Calculated properties

When BaPbNb2O6 [P4/mmm] is calculated with PBEsol, the length of lattice vector a is 4.056 Å, the lattice parameter c is 8.128 Å, the crystal density is 7.778 g/cm³, the average distance from each atom to its closest neighbor is 2.194 Å and the mean nearest-neighbour (NN) distance of niobium for a coordination number of 6 is 2.029 Å.